According to PET-OMAD-S (machine-learned potential), defect chalcopyrite cadmium gallium telluride has a VRH shear modulus G of 17.70 GPa, a Young's modulus (Voigt–Reuss–Hill average) of 44.13 GPa, a c11 of 42.00 GPa, a c12 of 17.95 GPa, a c13 of 23.78 GPa and a c33 of 48.34 GPa.